Calculated properties

* KAsTeO6 (P312): r²SCAN effective mass of electrons in the (001) plane 0.45 mₑ, me*[001] 1.1 mₑ
* ThSnCl6 (P-31c): r2SCAN+rVV10 effective mass of electrons in the (001) plane 5.8 mₑ, me*[001] 3.1 mₑ
* SrCaHgAs2 (Cmc21): r2SCAN+rVV10 me*[001] 0.11 mₑ, electron m* (∥ a) 0.13 mₑ, effective electron mass in the b direction 0.16 mₑ
* Na3MnIn3S8 (R-3m): r²SCAN effective mass of electrons in the (001) plane 1.6 mₑ, me*[001] 3.5 mₑ
* Fe13Ti7O30 (P1): r2SCAN+U conduction-band effective mass at 2° from [110] 4.1 mₑ, conduction-band effective mass at 7° from [1−10] 11 mₑ
* MnTiV4O12 (C2): r2SCAN+U conduction-band effective mass at 8° from the c axis 4.3 mₑ, effective electron mass in the b direction 9.1 mₑ, me* (8° from a*) 9.7 mₑ
* CuHg2AlTe4 (Pmn21): r2SCAN+rVV10 me*[001] 0.062 mₑ, electron m* (∥ a) 0.073 mₑ, effective electron mass in the b direction 0.074 mₑ
* Ag14Mg2Te9 (P-1): r2SCAN+rVV10 me* at 9° from the (010) plane normal 0.048 mₑ, conduction-band effective mass at 18° from [10−1] 0.054 mₑ, conduction-band effective mass at 8° from [101] 0.13 mₑ
* Tl2SnCl2F4 (C2/m): r2SCAN+rVV10 conduction-band effective mass at 3° from [10−1] 0.47 mₑ, effective electron mass in the b direction 0.98 mₑ, electron mass 21° off the ab-plane normal 1.4 mₑ
* WMo2Se2S4 (P3m1): r2SCAN+rVV10 effective mass of electrons in the (001) plane 0.44 mₑ
* Gd2PuO6 (P-3m1): r²SCAN effective mass of electrons in the (001) plane 33 mₑ, me*[001] 35 mₑ
* Cs2InTiBr6 (C2/m): r2SCAN+U+rVV10 effective electron mass in the b direction 2.2 mₑ
* TcOF2 (Pnna): r²SCAN me*[001] 2.5 mₑ, electron m* (∥ a) 9.3 mₑ, effective electron mass in the b direction 9.5 mₑ
* C8H4O4Zn (P21/c): r2SCAN+rVV10 effective electron mass in the b direction 2.8 mₑ, conduction-band effective mass at 5° from the c axis 14 mₑ, me* (5° from a*) 26 mₑ
* C6H6N4O2 (P-1): r2SCAN+rVV10 electron effective mass me* at 6° from a 1.6 mₑ, conduction-band effective mass at 16° from the c axis 3.7 mₑ, me* at 3° from the (010) plane normal 32 mₑ
* RbZnScBr6 (P312): r2SCAN+rVV10 effective mass of electrons in the (001) plane 1.5 mₑ, me*[001] 18 mₑ
* BaAg4Te3 (P4/mmm): r2SCAN+rVV10 effective mass of electrons in the (001) plane 0.31 mₑ, me*[001] 0.17 mₑ
* Rb3Sm2HoTe6 (C2/m): r2SCAN+rVV10 electron m* (∥ a) 0.42 mₑ, effective electron mass in the b direction 0.42 mₑ, out-of-plane (⊥ ab) electron effective mass m* 0.72 mₑ
* CdReO4F (C2/m): r²SCAN effective electron mass in the b direction 3.9 mₑ, conduction-band effective mass at 17° from [101] 6.7 mₑ, conduction-band effective mass at 5° from [10−1] 19 mₑ
* Ba3AsN (C2/m): r2SCAN+rVV10 effective electron mass in the b direction 0.24 mₑ, me* (3° from a*) 0.69 mₑ, conduction-band effective mass at 3° from the c axis 1.2 mₑ
* YCr(BO3)2 (R-3): r2SCAN+U effective mass of electrons in the (001) plane 1.9 mₑ, me*[001] 2.1 mₑ
* AcH2F (P63/mmc): r²SCAN effective mass of electrons in the (001) plane 1.9 mₑ, me*[001] 1.0 mₑ
* CuInI4 (I-4): r2SCAN+rVV10 effective mass of electrons in the (001) plane 0.39 mₑ, me*[001] 0.79 mₑ
* BaCaZr2O6 (Cmmm): r²SCAN me*[001] 0.39 mₑ, electron m* (∥ a) 0.45 mₑ, effective electron mass in the b direction 1.8 mₑ
* Ba3Ti4Ta4O21 (C2/c): r²SCAN me*[001] 0.63 mₑ, electron m* (∥ a) 0.98 mₑ, effective electron mass in the b direction 0.98 mₑ
* Li2LaYTe4 (P2/m): r2SCAN+rVV10 conduction-band effective mass at 3° from the c axis 0.43 mₑ, effective electron mass in the b direction 0.45 mₑ, me* (3° from a*) 0.54 mₑ
* SrNb2V2O11 (Cm): r²SCAN effective electron mass in the b direction 0.76 mₑ, electron effective mass me* at 4° from a 1.5 mₑ, electron mass 4° off the ab-plane normal 4.3 mₑ
* RuBr2Cl2 (Cmmm): r2SCAN+rVV10 electron m* (∥ a) 1.5 mₑ, me*[001] 2.1 mₑ, effective electron mass in the b direction 4.5 mₑ
* CoPO4 (cobalt(III) phosphate) (C2221): r2SCAN+U effective electron mass in the b direction 8.4 mₑ, electron m* (∥ a) 9.3 mₑ, me*[001] 30 mₑ
* HgSnS (P3m1): r2SCAN+rVV10 effective mass of electrons in the (001) plane 0.26 mₑ, me*[001] 0.28 mₑ
* Ca2MgSnCl8 (P2/m): r2SCAN+rVV10 effective electron mass in the b direction 0.50 mₑ, electron mass 4° off the ab-plane normal 1.4 mₑ, electron effective mass me* at 4° from a 18 mₑ
* Ca3Th2PuAs6 (C2/m): r2SCAN+rVV10 effective electron mass in the b direction 5.8 mₑ, electron mass 15° off the ab-plane normal 7.0 mₑ, electron effective mass me* at 15° from a 15 mₑ